First-principles data

We ran r2SCAN on RuSi in Pm-3m (uniaxial deformation normal to the (110) planes, Poisson effect suppressed) and found that its d(Ru–Si) of the most stretched bond at tensile strain ε = 0% is 2.523 Å, its d(Ru–Si) of the most stretched bond at tensile strain ε = 1.2% is 2.543 Å, its d(Ru–Si) of the most stretched bond at tensile strain ε = 3% is 2.574 Å and its d(Ru–Si) of the most stretched bond at tensile strain ε = 6% is 2.625 Å.